formula, symmetry, case, functional, remark, result
Ni (110) surface, Fm-3m, 12.2 Å thick layer, r²SCAN, -, density of states within about 0.2 eV of the Fermi level 1.210 states/eV per atom; spin polarisation near the Fermi level -76.77 %; largest spin moment on one atom 0.856 μB
BiPtSb (001) surface, P213, 9.9 Å thick layer, LDA, -, density of states within about 0.2 eV of the Fermi level 0.412 states/eV per atom
Se4Ti3 (110) surface, C2/m, 13.3 Å thick layer, optB88-vdW, -, density of states within about 0.2 eV of the Fermi level 0.828 states/eV per atom
AuCuPd3 (001) surface, C2/c, 4.5 Å thick layer, r²SCAN, -, density of states within about 0.2 eV of the Fermi level 1.421 states/eV per atom
La5As4Bi, I4/mmm, "(110) surface, 6.2 Å film", PBEsol, -, density of states within about 0.2 eV of the Fermi level 0.091 states/eV per atom
La2Ni2Zn (100) surface, Immm, 8.6 Å thick layer, HSE06, -, density of states within about 0.2 eV of the Fermi level 0.664 states/eV per atom
Ag4CaP2 (001) surface, P42/mnm, 6.1 Å thick layer, r²SCAN, -, density of states within about 0.2 eV of the Fermi level 0.175 states/eV per atom
La2AlSi, Amm2, -, PBEsol+SOC, -, density of states within about 0.2 eV of the Fermi level 0.930 states/eV per atom; mean Fermi velocity 2.604 10⁵ m/s
Hf2S5TaTe, Cm, -, rVV10, -, density of states within about 0.2 eV of the Fermi level 0.356 states/eV per atom
AsC2GaTi4, P-6m2, -, HSE06, -, density of states within about 0.2 eV of the Fermi level 0.411 states/eV per atom
AgIrLa2, R-3m, -, vdW-DF-cx, doubtful, density of states within about 0.2 eV of the Fermi level 0.415 states/eV per atom
SrZn2Ge2, P4/nmm, "(100) surface, 8.7 Å film", r2SCAN+SOC, -, density of states within about 0.2 eV of the Fermi level 0.303 states/eV per atom